First-principles data

## VSi2 (space group P6222), jump of one host Si atom into a neighboring Si vacancy, 2.56 Å jump with fractional vector 0.33, 0.65, 0
LAK + a wind-force scattering model results
remark: the same calculation in r2SCAN missed its lab check; the calculated sign isn't robust; its sign is often wrong in transition metals
electron-wind parameter K = ρZ_wind for I ∥ jump vector, counted negative when the wind drives the atom along the electron flow: 16 micro-ohm cm